First-principles data

revTPSS predicts that Cd1 Co1 Rh1 Ti1 (No. 216) has a density of states within about 0.2 eV of the Fermi level of 0.283 states/eV per atom and a mean Fermi velocity of 3.349 10⁵ m/s. GGA-PBEsol predicts that V3CP (Cmcm) (-1% biaxial strain in the (001) plane) has a density of states within about 0.2 eV of the Fermi level of 0.730 states/eV per atom, an energy relative to the unstrained cell of 2.627 meV/atom and a mean in-plane stress, positive in tension of -3.735 GPa. MGGAC predicts that Cd1 In5 Pd2 (No. 38) (at p = 1 GPa) has a density of states within about 0.2 eV of the Fermi level of 0.307 states/eV per atom. PBEsol+D3 gives In (I4/mmm) a density of states within about 0.2 eV of the Fermi level of 0.392 states/eV per atom and a mean Fermi velocity of 16.38 10⁵ m/s. r²SCAN+SOC predicts that Al1 Ga3 Ti4 (No. 25) (in the unit cell of Zr4Ga3Al) has a density of states within about 0.2 eV of the Fermi level of 0.888 states/eV per atom. BLYP predicts that Ge2 Ir1 La1 Mg1 (No. 119) (+2.4% uniaxial strain parallel to [001]) has a density of states within about 0.2 eV of the Fermi level of 0.529 states/eV per atom, an energy relative to the unstrained cell of 3.633 meV/atom and a uniaxial stress, positive in tension of 2.020 GPa. GGA-PBEsol predicts that Cd1 Cu3 Pd1 (No. 15) has a density of states within about 0.2 eV of the Fermi level of 0.307 states/eV per atom. r²SCAN predicts that Ru1 Ta3 (No. 123) (biaxial ε_∥ = -1.5%, (001) plane) has a density of states within about 0.2 eV of the Fermi level of 0.403 states/eV per atom, a mean Fermi velocity of 5.867 10⁵ m/s, an energy relative to the unstrained cell of 9.945 meV/atom and a mean in-plane stress, positive in tension of -6.182 GPa. vdW-DF-cx gives Al3 Pd7 (No. 12) (biaxial ε_∥ = -0.8%, (010) plane) a density of states within about 0.2 eV of the Fermi level of 0.297 states/eV per atom. r²SCAN predicts that Ni4 Pd3 Pt1 (No. 139) (biaxial ε_∥ = -1.5%, (001) plane) has a density of states within about 0.2 eV of the Fermi level of 1.179 states/eV per atom, a spin polarisation near the Fermi level of -75.60 % and a largest spin moment on one atom of 0.876 μB. optPBE-vdW gives Co5Ni3Pt2 (Amm2) a density of states within about 0.2 eV of the Fermi level of 1.034 states/eV per atom, a spin polarisation near the Fermi level of -70.13 % and a largest spin moment on one atom of 1.754 μB. HSE06 predicts that Co1 Ga1 Ru1 Ta1 (No. 216) (biaxial ε_∥ = -1%, (111) plane) has a density of states within about 0.2 eV of the Fermi level of 0.241 states/eV per atom, a spin polarisation near the Fermi level of 99.79 % and a largest spin moment on one atom of 1.469 μB.